Relaxed structures from a DFT study of these cases:
- Ru in place of one Al atom in the top plane of the Al/Ru-terminated RuAl(110) surface
- Ru in place of one Al atom 2.1 Å below the Al/Ru-terminated RuAl(110) surface
- Ru in place of one Al atom 4.2 Å below the Al/Ru-terminated RuAl(110) surface

They can include metastable forms, forms that only their symmetry keeps from distorting, and reference structures, such as a clean host or a free molecule. Many lattices were held, and may come from another functional. Learned potentials proposed many of the starting structures, and made any amorphous part.

A slab (35 Al and 37 Ru atoms), relaxed in rev-vdW-DF2 with the first 24 atoms held:
72
Lattice="8.9748 0 0 -2.9916 8.4615 0 0 0 24.1" pbc="T T F"
Ru 4.487 0 5.5
Al 1.994 0.705 5.5
Ru -0.499 1.41 5.5
Al 5.983 2.115 5.5
Ru 3.49 2.821 5.5
Al 0.997 3.526 5.5
Ru -1.496 4.231 5.5
Al 4.986 4.936 5.5
Ru 2.493 5.641 5.5
Al 0 6.346 5.5
Ru -2.493 7.051 5.5
Al 3.989 7.756 5.5
Al 0 0 7.615
Ru 6.482 0.705 7.615
Al 3.989 1.41 7.615
Ru 1.496 2.115 7.615
Al -0.997 2.821 7.615
Ru 5.485 3.526 7.615
Al 2.992 4.231 7.615
Ru 0.499 4.936 7.615
Al -1.994 5.641 7.615
Ru 4.487 6.346 7.615
Al 1.994 7.051 7.615
Ru -0.499 7.756 7.615
Al 1.993 0.703 9.709
Ru -0.499 1.41 9.725
Al 5.985 2.114 9.713
Ru 3.49 2.82 9.713
Al 0.996 3.526 9.713
Ru -1.495 4.231 9.725
Al 4.987 4.937 9.709
Ru 2.492 5.642 9.724
Al 0 6.346 9.718
Ru -2.493 7.051 9.725
Al 3.989 7.756 9.718
Ru 1.497 8.46 9.724
Ru 6.468 0.705 11.841
Al 3.986 1.437 11.822
Ru 1.491 2.106 11.827
Al -0.997 2.82 11.842
Ru 5.49 3.534 11.827
Al 2.996 4.203 11.822
Ru 0.513 4.935 11.842
Al -1.988 5.647 11.84
Ru 4.476 6.329 11.84
Al 1.995 7.051 11.842
Ru -0.487 7.773 11.84
Al 5.977 8.455 11.84
Al 1.982 0.719 13.939
Al 5.981 2.137 13.927
Al 1.001 3.502 13.927
Al 5 4.92 13.939
Al -0.008 6.346 13.918
Al 3.998 7.755 13.918
Ru 4.486 0.005 13.977
Ru 8.465 1.406 13.952
Ru 3.491 2.82 13.962
Ru -1.483 4.233 13.952
Ru 2.496 5.635 13.977
Ru -2.492 7.05 13.952
Ru 6.47 0.698 16.015
Ru 1.509 2.133 16.043
Ru 5.474 3.506 16.043
Ru 0.512 4.942 16.015
Ru 4.475 6.357 16.019
Ru 1.995 7.051 16.036
Ru -0.485 7.744 16.019
Al 0.007 0.012 16.06
Al 3.987 1.382 16.143
Al -0.996 2.819 16.075
Al 2.996 4.257 16.143
Al 6.976 5.628 16.06

A slab (35 Al and 37 Ru atoms), relaxed in rev-vdW-DF2 with the first 24 atoms held:
72
Lattice="8.9748 0 0 -2.9916 8.4615 0 0 0 24.1" pbc="T T F"
Ru 4.487 0 5.5
Al 1.994 0.705 5.5
Ru -0.499 1.41 5.5
Al 5.983 2.115 5.5
Ru 3.49 2.821 5.5
Al 0.997 3.526 5.5
Ru -1.496 4.231 5.5
Al 4.986 4.936 5.5
Ru 2.493 5.641 5.5
Al 0 6.346 5.5
Ru -2.493 7.051 5.5
Al 3.989 7.756 5.5
Al 0 0 7.615
Ru 6.482 0.705 7.615
Al 3.989 1.41 7.615
Ru 1.496 2.115 7.615
Al -0.997 2.821 7.615
Ru 5.485 3.526 7.615
Al 2.992 4.231 7.615
Ru 0.499 4.936 7.615
Al -1.994 5.641 7.615
Ru 4.487 6.346 7.615
Al 1.994 7.051 7.615
Ru -0.499 7.756 7.615
Ru 4.494 0 9.729
Al 1.997 0.701 9.711
Ru 8.472 1.407 9.725
Al 5.983 2.116 9.706
Ru 3.489 2.82 9.723
Al 0.997 3.526 9.708
Ru -1.494 4.231 9.723
Al 4.986 4.935 9.706
Ru 2.498 5.644 9.725
Al -0.002 6.35 9.711
Ru 6.476 7.051 9.729
Al 3.989 7.756 9.71
Al 8.968 -0.001 11.848
Ru 6.486 0.688 11.841
Al 3.987 1.407 11.833
Ru 1.488 2.117 11.825
Al 7.975 2.816 11.834
Ru 5.485 3.525 11.817
Al 2.995 4.235 11.834
Ru 0.508 4.934 11.825
Al -1.992 5.644 11.833
Ru 4.483 6.362 11.84
Al 2.002 7.051 11.849
Ru -0.498 7.756 11.84
Al 1.973 0.721 13.913
Al 5.981 2.116 13.909
Ru 3.491 2.82 13.924
Al 0.998 3.525 13.93
Ru -1.495 4.231 13.924
Al 4.989 4.935 13.908
Al 0.023 6.33 13.913
Ru 4.482 0.002 13.954
Ru 8.472 1.413 13.957
Ru 2.498 5.637 13.957
Ru -2.487 7.049 13.953
Ru 3.989 7.757 14.134
Ru 1.458 2.078 16.013
Ru 5.484 3.527 15.994
Ru 0.534 4.972 16.013
Ru -0.499 7.756 15.973
Ru 6.452 0.824 16.07
Al 3.949 1.432 16.056
Al -0.976 2.889 16.07
Al 2.967 4.162 16.07
Al -1.954 5.619 16.054
Ru 4.517 6.226 16.069
Al 2.039 7.089 16.102
Al 5.936 8.422 16.101

A slab (35 Al and 37 Ru atoms), relaxed in rev-vdW-DF2 with the first 24 atoms held:
72
Lattice="8.9748 0 0 -2.9916 8.4615 0 0 0 24.1" pbc="T T F"
Ru 4.487 0 5.5
Al 1.994 0.705 5.5
Ru -0.499 1.41 5.5
Al 5.983 2.115 5.5
Ru 3.49 2.821 5.5
Al 0.997 3.526 5.5
Ru -1.496 4.231 5.5
Al 4.986 4.936 5.5
Ru 2.493 5.641 5.5
Al 0 6.346 5.5
Ru -2.493 7.051 5.5
Al 3.989 7.756 5.5
Al 0 0 7.615
Ru 6.482 0.705 7.615
Al 3.989 1.41 7.615
Ru 1.496 2.115 7.615
Al -0.997 2.821 7.615
Ru 5.485 3.526 7.615
Al 2.992 4.231 7.615
Ru 0.499 4.936 7.615
Al -1.994 5.641 7.615
Ru 4.487 6.346 7.615
Al 1.994 7.051 7.615
Ru -0.499 7.756 7.615
Ru 4.488 0 9.725
Al 1.994 0.7 9.714
Ru -0.491 1.409 9.726
Al 5.992 2.113 9.713
Ru 3.494 2.814 9.722
Al 0.998 3.526 9.719
Ru -1.495 4.231 9.742
Al 4.986 4.935 9.719
Ru 2.49 5.647 9.723
Al -0.007 6.348 9.713
Ru 6.475 7.052 9.726
Al 3.99 7.761 9.714
Al 0.001 -0.001 11.839
Ru 6.485 0.705 11.842
Ru 1.5 2.106 11.847
Al -0.978 2.807 11.839
Ru 5.495 3.519 11.846
Ru 2.992 4.23 11.841
Ru 0.491 4.942 11.846
Al 6.964 5.654 11.839
Ru 4.486 6.353 11.847
Ru -0.499 7.755 11.841
Al 3.993 1.409 11.855
Al 1.993 7.052 11.855
Ru -0.482 1.409 13.942
Al 1.001 3.529 13.946
Ru -1.494 4.229 13.923
Al 4.986 4.932 13.946
Ru 6.47 7.051 13.942
Al 1.999 0.689 13.955
Al 5.998 2.106 13.95
Ru 3.496 2.811 13.965
Ru 2.491 5.65 13.966
Al -0.011 6.354 13.95
Al 3.989 7.771 13.955
Ru 1.498 8.46 13.967
Ru 1.508 2.121 16.035
Al -0.994 2.831 16.044
Ru 5.47 3.511 16.036
Ru 0.517 4.948 16.037
Al 6.981 5.628 16.044
Ru 4.48 6.339 16.035
Al 0.002 -0.001 16.064
Ru 6.492 0.717 16.057
Al 3.99 1.381 16.11
Al 2.994 4.23 16.093
Al 1.997 7.079 16.11
Ru -0.504 7.742 16.057
